Computed values

r²SCAN gives tetragonal CuAu5 in P4/mmm a density of 17.47 g/cm^3, an energy relative to competing phases of 2 meV per atom and a total DOS at the Fermi energy of 0.27 per eV per atom.